ordered Cd0.5Zn0.5Se2C2N2 (I-4) / DFT-r2SCAN / magnetic moment 0.00 μ_B/atom
Ag2ZnCl4 (Pmn21) / r2SCAN+rVV10 / magnetic moment 0.00 μ_B/atom
KLaGeSe4 (P21) / r2SCAN+rVV10 / magnetic moment 0.00 μ_B/atom
NbPt2Sn2 (R3m) / DFT-r2SCAN / magnetic moment 0.00 μ_B/atom